1. BiSb<sub>2</sub>As (R3m, no. 160): r2SCAN+rVV10 reflectance (λ = 450 nm) 65 %, reflectance (λ = 550 nm) 60 %, reflectance (λ = 633 nm) 55 %, reflectance (λ = 650 nm) 55 %
2. Ca<sub>3</sub>Rh<sub>4</sub>Sb<sub>4</sub> (Immm, no. 71): r2SCAN meta-GGA reflectance (λ = 450 nm) 44 %, reflectance (λ = 550 nm) 45 %, reflectance (λ = 633 nm) 44 %, reflectance (λ = 650 nm) 45 %
3. Hf<sub>6</sub>BAs<sub>2</sub> (P-62m, no. 189): r2SCAN meta-GGA reflectance (λ = 450 nm) 52 %, reflectance (λ = 550 nm) 56 %, reflectance (λ = 633 nm) 58 %, reflectance (λ = 650 nm) 58 %
4. Ca2Pt7AlAs3 (I-4m2): r2SCAN meta-GGA reflectance (λ = 450 nm) 48 %, reflectance (λ = 550 nm) 55 %, reflectance (λ = 633 nm) 58 %, reflectance (λ = 650 nm) 58 %
5. YZrGa (I4/mmm, no. 139): r2SCAN meta-GGA reflectance (λ = 450 nm) 38 %, reflectance (λ = 550 nm) 45 %, reflectance (λ = 633 nm) 57 %, reflectance (λ = 650 nm) 58 %
6. Pd<sub>3</sub>Au<sub>12</sub>In (P4/mmm, no. 123): r2SCAN meta-GGA reflectance (λ = 450 nm) 53 %, reflectance (λ = 550 nm) 59 %, reflectance (λ = 633 nm) 67 %, reflectance (λ = 650 nm) 69 %
7. ZrTi<sub>5</sub>C<sub>3</sub> (C2/m, no. 12): r2SCAN meta-GGA reflectance (λ = 450 nm) 43 %, reflectance (λ = 550 nm) 44 %, reflectance (λ = 633 nm) 42 %, reflectance (λ = 650 nm) 42 %
8. NbW<sub>2</sub>Si<sub>6</sub> (C222, no. 21): r2SCAN meta-GGA reflectance (λ = 450 nm) 51 %, reflectance (λ = 550 nm) 53 %, reflectance (λ = 633 nm) 52 %, reflectance (λ = 650 nm) 52 %
9. PdPt<sub>2</sub>P (Cmcm, no. 63): r2SCAN meta-GGA reflectance (λ = 450 nm) 47 %, reflectance (λ = 550 nm) 54 %, reflectance (λ = 633 nm) 57 %, reflectance (λ = 650 nm) 57 %
10. NiPt<sub>3</sub> (R-3m, no. 166): r2SCAN meta-GGA reflectance (λ = 450 nm) 67 %, reflectance (λ = 550 nm) 69 %, reflectance (λ = 633 nm) 72 %, reflectance (λ = 650 nm) 73 %
11. YNiGa2Al4 (P4/mmm): r2SCAN meta-GGA reflectance (λ = 450 nm) 53 %, reflectance (λ = 550 nm) 54 %, reflectance (λ = 633 nm) 52 %, reflectance (λ = 650 nm) 52 %
12. Hf<sub>3</sub>PN<sub>6</sub> (Cmc2<sub>1</sub>, no. 36): r2SCAN meta-GGA reflectance (λ = 450 nm) 19 %, reflectance (λ = 550 nm) 18 %, reflectance (λ = 633 nm) 19 %, reflectance (λ = 650 nm) 20 %
13. CaLaAu<sub>4</sub> (I-4m2, no. 119): r2SCAN meta-GGA reflectance (λ = 450 nm) 46 %, reflectance (λ = 550 nm) 50 %, reflectance (λ = 633 nm) 50 %, reflectance (λ = 650 nm) 52 %
14. Sc<sub>6</sub>ZrS<sub>8</sub> (Fm-3m, no. 225): r2SCAN meta-GGA reflectance (λ = 450 nm) 6 %, reflectance (λ = 550 nm) 35 %, reflectance (λ = 633 nm) 61 %, reflectance (λ = 650 nm) 63 %
15. TaNbVW (F-43m, no. 216): r2SCAN meta-GGA reflectance (λ = 450 nm) 51 %, reflectance (λ = 550 nm) 52 %, reflectance (λ = 633 nm) 52 %, reflectance (λ = 650 nm) 52 %
16. MgZrNi<sub>2</sub> (P4/mmm, no. 123): r2SCAN meta-GGA reflectance (λ = 450 nm) 45 %, reflectance (λ = 550 nm) 44 %, reflectance (λ = 633 nm) 45 %, reflectance (λ = 650 nm) 47 %
17. Y<sub>2</sub>Pd<sub>4</sub>Ga<sub>3</sub>Ge (P-4m2, no. 115): r2SCAN meta-GGA reflectance (λ = 450 nm) 46 %, reflectance (λ = 550 nm) 59 %, reflectance (λ = 633 nm) 65 %, reflectance (λ = 650 nm) 66 %
18. TaW4Mo3 (Pmmm): r2SCAN meta-GGA reflectance (λ = 450 nm) 55 %, reflectance (λ = 550 nm) 56 %, reflectance (λ = 633 nm) 59 %, reflectance (λ = 650 nm) 59 %
19. Hf4Ru3Rh (I4/mmm): r2SCAN meta-GGA reflectance (λ = 450 nm) 42 %, reflectance (λ = 550 nm) 44 %, reflectance (λ = 633 nm) 49 %, reflectance (λ = 650 nm) 50 %
20. Zr<sub>3</sub>CoNi (C2/m, no. 12): r2SCAN meta-GGA reflectance (λ = 450 nm) 55 %, reflectance (λ = 550 nm) 58 %, reflectance (λ = 633 nm) 61 %, reflectance (λ = 650 nm) 62 %
21. Cu<sub>4</sub>Au (C2/m, no. 12): r2SCAN meta-GGA reflectance (λ = 450 nm) 57 %, reflectance (λ = 550 nm) 65 %, reflectance (λ = 633 nm) 70 %, reflectance (λ = 650 nm) 71 %
22. Zr<sub>6</sub>CO<sub>2</sub>N<sub>3</sub> (C2/m, no. 12): r2SCAN meta-GGA reflectance (λ = 450 nm) 64 %, reflectance (λ = 550 nm) 75 %, reflectance (λ = 633 nm) 80 %, reflectance (λ = 650 nm) 80 %
23. Ta6Si5 (Ibam): r2SCAN meta-GGA reflectance (λ = 450 nm) 48 %, reflectance (λ = 550 nm) 48 %, reflectance (λ = 633 nm) 51 %, reflectance (λ = 650 nm) 52 %
24. CaPd4In6 (P-6m2): r2SCAN meta-GGA reflectance (λ = 450 nm) 55 %, reflectance (λ = 550 nm) 69 %, reflectance (λ = 633 nm) 74 %, reflectance (λ = 650 nm) 74 %
25. La3Pd2Ge4 (C2/m): r2SCAN meta-GGA reflectance (λ = 450 nm) 43 %, reflectance (λ = 550 nm) 42 %, reflectance (λ = 633 nm) 44 %, reflectance (λ = 650 nm) 44 %
26. NbVCoPt (Pmmm): r2SCAN meta-GGA reflectance (λ = 450 nm) 57 %, reflectance (λ = 550 nm) 58 %, reflectance (λ = 633 nm) 60 %, reflectance (λ = 650 nm) 61 %
27. Zr<sub>3</sub>Ta<sub>3</sub>N (Fd-3m, no. 227): r2SCAN meta-GGA reflectance (λ = 450 nm) 56 %, reflectance (λ = 550 nm) 53 %, reflectance (λ = 633 nm) 56 %, reflectance (λ = 650 nm) 57 %
28. Pd<sub>8</sub>AlSe<sub>2</sub> (C2/m, no. 12): r2SCAN meta-GGA reflectance (λ = 450 nm) 48 %, reflectance (λ = 550 nm) 55 %, reflectance (λ = 633 nm) 59 %, reflectance (λ = 650 nm) 59 %
29. Sc<sub>3</sub>Ni<sub>2</sub>Al<sub>7</sub> (R-3m, no. 166): r2SCAN meta-GGA reflectance (λ = 450 nm) 54 %, reflectance (λ = 550 nm) 53 %, reflectance (λ = 633 nm) 55 %, reflectance (λ = 650 nm) 54 %
30. Sr<sub>2</sub>Ag<sub>3</sub>AuSb<sub>4</sub> (P-4m2, no. 115): r2SCAN+rVV10 reflectance (λ = 450 nm) 49 %, reflectance (λ = 550 nm) 42 %, reflectance (λ = 633 nm) 36 %, reflectance (λ = 650 nm) 36 %
31. SrRh<sub>6</sub>P<sub>4</sub> (P-6m2, no. 187): r2SCAN meta-GGA reflectance (λ = 450 nm) 54 %, reflectance (λ = 550 nm) 50 %, reflectance (λ = 633 nm) 51 %, reflectance (λ = 650 nm) 51 %
32. GdIn (Pmmm): r2SCAN meta-GGA reflectance (λ = 450 nm) 51 %, reflectance (λ = 550 nm) 52 %, reflectance (λ = 633 nm) 51 %, reflectance (λ = 650 nm) 50 %